{"compound": "CaAsP", "space_group": "Pm", "method": "HSE06 hybrid DFT", "calculated direct gap Eg^dir [eV]": 0.27, "calculated band gap including spin-orbit coupling [eV]": 0.10, "calculated spin-orbit-corrected direct band-gap energy [eV]": 0.27}
{"compound": "alpha-lithium aluminium hydride", "space_group": "P21/c", "method": "HSE06 hybrid DFT", "calculated direct gap Eg^dir [eV]": 6.05, "calculated band gap including spin-orbit coupling [eV]": 5.73}
{"compound": "CaPbGeO5", "space_group": "C2/c", "method": "r2SCAN meta-GGA", "calculated direct gap Eg^dir [eV]": 2.15, "calculated band gap including spin-orbit coupling [eV]": 2.05}
{"compound": "Cs6ZnCl8", "space_group": "R-3", "method": "r²SCAN+rVV10", "calculated direct gap Eg^dir [eV]": 5.01}